DFT results

r²SCAN predicts that La2Pd2PBiO2 (P4mm) (at 5 GPa) has a density of states N(E) averaged over approximately EF ± 0.2 eV of 0.424 states/eV per atom. r2SCAN+rVV10 gives trigonal Hf2W3CN4 (P3m1, no. 156) a density of states N(E) averaged over approximately EF ± 0.2 eV of 0.346 states/eV per atom. SCAN predicts that tetragonal RuPt (P4/mmm, no. 123) has a density of states N(E) averaged over approximately EF ± 0.2 eV of 1.197 states/eV per atom and an average band velocity magnitude at EF of 5.346 10⁵ m/s. r2SCAN+rVV10 predicts that Lu2ScInO (P4/mmm) has a density of states N(E) averaged over approximately EF ± 0.2 eV of 0.666 states/eV per atom. r²SCAN predicts that tetragonal Ca2Zn3La (P4/mmm, no. 123) has a density of states N(E) averaged over approximately EF ± 0.2 eV of 0.804 states/eV per atom, an orientationally averaged unscreened plasma frequency of 4.144 eV, a bare in-plane plasma frequency ωp,ab of 4.453 eV, a c-axis Drude plasma frequency of 3.445 eV, a ⟨ρλ⟩ (orientational average) of 14.21 10⁻¹⁶ Ω m² and a basal-plane resistivity scaling figure of merit (ρ0λ) of 12.17 10⁻¹⁶ Ω m². WC gives platinum (Pt) (+3% uniaxial deformation along [111], cell otherwise fixed) a density of states N(E) averaged over approximately EF ± 0.2 eV of 1.877 states/eV per atom, an average band velocity magnitude at EF of 4.069 10⁵ m/s, an orientationally averaged unscreened plasma frequency of 8.568 eV, a bare in-plane plasma frequency ωp,ab of 8.782 eV, a c-axis Drude plasma frequency of 8.123 eV and a ⟨ρλ⟩ (orientational average) of 3.606 10⁻¹⁶ Ω m². As measured, unstrained Pt (Fm-3m) has a plasma energy of 5.1 eV and a plasma energy of 6.6 eV (300 K, infrared Drude fit). mBEEF gives tetragonal ZrPt2Ag (P4/mmm, no. 123) a density of states N(E) averaged over approximately EF ± 0.2 eV of 0.261 states/eV per atom and an average band velocity magnitude at EF of 7.163 10⁵ m/s. PBEsol gives tetragonal SrRh2P2 (I4/mmm, no. 139) (using the BaRh2P2 cell parameters) a density of states N(E) averaged over approximately EF ± 0.2 eV of 0.576 states/eV per atom. WC predicts that tetragonal HfTi2Ru (P4/mmm, no. 123) has a density of states N(E) averaged over approximately EF ± 0.2 eV of 1.107 states/eV per atom and an average band velocity magnitude at EF of 2.978 10⁵ m/s. r²SCAN gives orthorhombic Ir2RhAl3 (Cmmm, no. 65) a density of states N(E) averaged over approximately EF ± 0.2 eV of 0.291 states/eV per atom. OFR2 gives MoPt2-type WPt2 (biaxial ε∥ = +2%, (001) plane) a density of states N(E) averaged over approximately EF ± 0.2 eV of 0.569 states/eV per atom, an average band velocity magnitude at EF of 5.464 10⁵ m/s, a strain-induced change in total energy of 21.96 meV per atom and an avg. in-plane stress (+ = tension) of 11.45 GPa. r²SCAN predicts that trigonal Cr2Fe (P-3m1, no. 164) (2.5 GPa) (remark: doubtful) has a density of states N(E) averaged over approximately EF ± 0.2 eV of 0.607 states/eV per atom, a spin polarization P close to the Fermi level of 36.28 % and a maximum spin magnetic moment on a single atom of 2.978 μ_B.